Compound & Space group & Functional & Bulk modulus [GPa] \\
\hline
LiCN₄H₂O & P1̄ & rVV10 & 34 \\
CoMn₃Si & P2₁3 & GGA-PBEsol & 254 \\
TaHf₃SiGe & Aem2 & r²SCAN & 162 \\
Al₂TeSSe & Cc & PET-MAD-S 1.6 (machine-learned potential) & 26 \\